## Al<sub>2</sub>NP [No. 160], (11-20) facet, 6.9 Å film
r²SCAN results
ionisation energy: 5.46 eV

## Ti<sub>2</sub>WMoSi<sub>4</sub> [No. 25]
GGA-PBEsol results
unit-cell edge length a: 3.049 Å
lattice parameter b: 8.008 Å
unit-cell edge length c: 4.691 Å

## Ca<sub>2</sub>CuO<sub>3</sub> [No. 71], (001) facet, 18.1 Å film
LDA+U results
remark: doubtful
D(E) averaged from about 0.2 eV below to about 0.2 eV above E<sub>F</sub>: 0.112 states/eV per atom

## HfZrS<sub>4</sub> [No. 12], free-standing 2D crystal, 1 layer
PBE+D3(BJ) results
remark: doubtful
CBM effective mass: 0.47 m0

## Mo<sub>2</sub>N [No. 166], (10-11) facet, 12.2 Å film
LDA results
surface formation energy: 2.80 J m⁻²

## Ge<sub>4</sub>Si [No. 12], (100) facet, 17.2 Å film, hydrogen-capped
GGA-PBEsol results
ionisation energy: 4.39 eV

## TiCo<sub>6</sub>Ge<sub>6</sub> [No. 191], (10-11) facet, 11.4 Å film
GGA-PBE results
D(E) averaged from about 0.2 eV below to about 0.2 eV above E<sub>F</sub>: 0.740 states/eV per atom

## HfSnS2Se2 [Pm], neutral Se-on-S antisite (next to 1 Hf and 2 Sn), 24-atom cell, from the pure elements
GGA-PBE results
remark: doubtful: it includes the strain energy of another functional's geometry
formation energy E<sub>f</sub>: 0.21 eV

## IrPtSi<sub>2</sub> [No. 11], (010) facet, 7.1 Å film
LDA results
D(E) averaged from about 0.2 eV below to about 0.2 eV above E<sub>F</sub>: 0.442 states/eV per atom

## V<sub>2</sub>HfTa<sub>2</sub>C<sub>5</sub> [No. 71], (010) facet, 4.4 Å film
GGA-PBEsol results
average nearest-neighbour interatomic distance: 2.090 Å
extent of the slab's atomic coordinates along the surface normal: 2.345 Å
shortest interatomic contact: 2.029 Å

## L12 PdNi<sub>3</sub> [No. 221], (111) facet, 8.4 Å film
AM05 results
work function Φ: 4.84 eV

## HfSnO4 [Cmmm], neutral O vacancy (next to 1 Hf and 2 Sn), 24-atom cell, from the pure elements
GGA-PBE results
formation energy E<sub>f</sub>: 3.86 eV

## Sn2Se3S, Al substituting for Sn (next to 6 Se) in a sheet, 1 in 12
GGA-PBEsol results
work function Φ: 6.30 eV

## beta-GaSe [P63/mmc], sheet, 2 layers
PBE+D3(BJ) results
average nearest-neighbour interatomic distance: 2.468 Å
vertical distance between the top and bottom atoms: 12.84 Å
mean interlayer distance: 8.005 Å

## MnNi<sub>3</sub>, slab cut parallel to the (111) plane, about 8 Å thick
GGA-PBE results
D(E) averaged from about 0.2 eV below to about 0.2 eV above E<sub>F</sub>: 1.129 states/eV per atom
spin polarization ratio near the Fermi energy: -16.86 %
maximum atom-resolved spin moment: 3.556 μB

## Ag<sub>2</sub>AlGaTe<sub>4</sub> [No. 82], silicon on the aluminum site, 1 in 4
GGA-PBE results
unit-cell edge length a: 6.449 Å
unit-cell edge length c: 12.21 Å
average distance from the dopant site to its 4 nearest neighbors: 2.619 Å
relative change in volume per atom: 0.522 %

## RbLaCl<sub>4</sub> [No. 166]
GGA-PBE results
elastic stiffness coefficient c<sub>33</sub>: 26.77 GPa
elastic stiffness coefficient c<sub>44</sub>: 11.48 GPa

## Al5Ga3C2O8 [P1]
MACE-MPA-0 (machine-learned potential) results
formation energy per atom: -2.04 eV atom⁻¹

## Y<sub>2</sub>GaInN<sub>4</sub> [No. 166], (11-20) facet, 5.0 Å film
GGA-PBEsol results
surface formation energy: 2.00 J m⁻²

## Cu<sub>2</sub>SnBi [No. 187], (11-20) facet, 4.2 Å film
optB88-vdW results
work function Φ: 4.39 eV

## TlCuZrN2 [P-4m2], neutral Zr interstitial, 40-atom cell, from the pure elements
r²SCAN results
formation energy E<sub>f</sub>: -2.60 eV

## Li [No. 229], neutral lithium vacancy, 54-atom cell
r²SCAN results
D(E) averaged from about 0.4 eV below to about 0.4 eV above E<sub>F</sub>: 0.439 states/eV per atom

## CoZnOS [No. 156], (11-20) facet, 5.2 Å film
LDA results
remark: doubtful: it includes the strain energy of another functional's geometry
surface formation energy: 0.47 J m⁻²

## Pb<sub>6</sub>SeS<sub>5</sub> [No. 12], (010) facet, 19.2 Å film
optB88-vdW results
remark: doubtful: it includes the strain energy of another functional's geometry
surface formation energy: 0.56 J m⁻²